Calculated properties

NiRh₃Ca₂ (R3̄m, #166) (under uniaxial strain of -2% in the [11̄00] direction) was studied in PET-OMat-S (machine-learned potential) (remark: without LO-TO splitting), where its top zone-centre optical mode equals 259 cm-1.
Within r²SCAN, HfScN₂ (R3̄m, #166) is found to have a density of states N(E) averaged over approximately E_F ± 0.2 eV of 0.219 states/eV per atom, an average v_F of 8.826 10⁵ m/s, a Drude plasma energy ħω_p averaged over directions of 6.783 eV, an in-plane Drude plasma frequency of 6.769 eV, a Drude ħω_p (c-axis component) of 6.811 eV and a ρ × λ (directional average) of 10.44 10⁻¹⁶ Ω m².
Within r²SCAN, HfPd6Zn (P4/mmm) (+0.75% biaxial strain in the (001) plane) is found to have a lowest zone-center optical phonon frequency (negative if imaginary) of 99.25 cm-1.
Within r²SCAN+D3(BJ)-ATM, AlO (Immm, #71) is found to have a one-third of the trace of the high-frequency dielectric tensor of 4.301 and a mean long-wavelength refractive index of 2.074.
Within r²SCAN, Be4CdZn3Se8 (P3m1) is found to have an enthalpy of formation of -0.81 eV/atom.
NiAs-type MgTe (P63/mmc) was studied in r²SCAN0 (remark: doubtful: it includes the strain energy of another functional's geometry), where its energy difference ΔE with respect to the zincblende phase equals 60.73 meV atom⁻¹.
AgRuO₃ (Pmmm, #47) was studied in HSE, where its mean atomic volume equals 12.0 Å³/atom.
Within r²SCAN, Co₂V₂SiGe (P4̄m2, #115) is found to have a mean atomic volume of 13.3 Å³/atom.
HgSc2SeTe3 (P1) (on the lattice of HgAl2SeTe3) was studied in HSE, where its theoretical band-gap energy equals 1.65 eV.
SrKAs (F4̄3m, #216) was studied in r²SCAN, where its hole effective mass m_h* harmonically averaged over directions equals 1.367 m_e.
Within r²SCAN, Al₃InP₂Sb₂ (Cm, #8) ([010], [001] shear strain component = +1.5%) is found to have a strain energy per atom of 0.641 meV atom⁻¹ and a shearing stress of 0.527 GPa.
In experiments on unstrained CdSe (α, P63mc), the band gap is 1.74 eV (298 K). wurtzite CdSe (P63mc) (+2% uniaxial strain along [1-100], other dimensions held) was studied in evGW@r²SCAN, where its theoretical lowest direct band-gap energy E_dir equals 1.569 eV.